Formula, Case, Theory, Remark, Result
"slab model of the orthorhombic Pca21 HfO2 (011) surface (free-standing, 8 cation layers)", "P ∥ c, 3 H2O(ads) per face, 37 Å² cell", one-shot HSE06 on r²SCAN+rVV10 orbitals and geometries, not checked against measurements; includes the effect of the field from its faces' net charge, "surface excess energy per unit area relative to the parent crystal and gaseous H2O at 0 K, averaged over both sides 0.089 J/m^2; E_rel w.r.t. monoclinic P21/c bulk and H2O(g) at 0 K 97.6 meV per cation"
"slab model of the orthorhombic Pca21 ZrO2 (101) surface (free-standing, 5 cation layers)", "bulk polarization along c, pristine surfaces, named by the polarization of the unrelaxed slab", r²SCAN+rVV10, "not checked against measurements; the film left that phase as it relaxed, and what it became depends on the search", "surface excess energy per unit area relative to the parent crystal, averaged over both sides 1.961 J/m^2; ΔE vs. bulk monoclinic (P21/c) 942.5 meV per cation; ΔE_vac (P+ surface minus P− surface) 0.00 eV"
a free-standing (201) film of 3 cation layers cut from antipolar orthorhombic (Pbca) Hf0.5Zr0.5O2, "indexed on a 10.0 × 5.2 × 5.1 Å cell, Hf and Zr in alternate planes, bare", r²SCAN on r²SCAN+rVV10 geometries, "not checked against measurements; the film left that phase as it relaxed, and what it became depends on the search", "surface excess energy per unit area relative to the parent crystal, averaged over both sides 1.460 J/m^2; ΔE vs. bulk monoclinic (P21/c) 1174.2 meV per cation; magnitude of the vacuum-level step across the film 0.04 eV"
a free-standing (0001) film of 2 cation layers cut from wurtzite (P63mc) AlN, "2×2 cell, with 3 × (OH⁻ added on the positive face and H⁺ added on the negative face) per 33 Å² cell, faces named by its polarization as cut", one-shot HSE06 on r²SCAN+rVV10 orbitals and geometries, "not checked against measurements; the film left that phase as it relaxed, and what it became depends on the search; the phase may yet survive in DFT", "surface excess energy per unit area relative to the parent crystal and gaseous H2O at 0 K, averaged over both sides -0.138 J/m^2; total energy referenced to the bulk P63mc wurtzite crystal and isolated H2O molecules (T = 0 K) -71.8 meV per cation"
free-standing (0001) film of 4 cation layers cut from hexagonal (P-3m1) La2O3, "Miller indices referred to a 3.9 × 3.9 × 6.1 Å cell, 2×2 surface cell, 3 H2O adsorbed per 53 Å² cell on each surface", r²SCAN on r²SCAN+rVV10 geometries, "not checked against measurements; the film left that phase as it relaxed, and what it became depends on the search; the phase may yet survive in DFT", "surface excess energy per unit area relative to the parent crystal and gaseous H2O at 0 K, averaged over both sides -0.501 J/m^2; energy relative to the bulk hexagonal (P-3m1) phase and free H2O at 0 K -209.0 meV per cation"